Formula; Method; Remark; log10 of the forward rate coefficient in s⁻¹ at 200 °C; log10 of the forward rate coefficient in s⁻¹ at 300 °C; log10 of the forward rate coefficient in s⁻¹ at 400 °C; log10(k_rev/s⁻¹) at 300 °C, per site at unit coverages
CHC(CH)O(ads) → CHC(C)O(ads) + H(ads) on the Ru(10-15) surface; harmonic transition-state theory on r2SCAN+rVV10//rev-vdW-DF2; the same calculation in rev-vdW-DF2 missed its lab check on barriers; 10.6; 11.0; 11.4; 6.6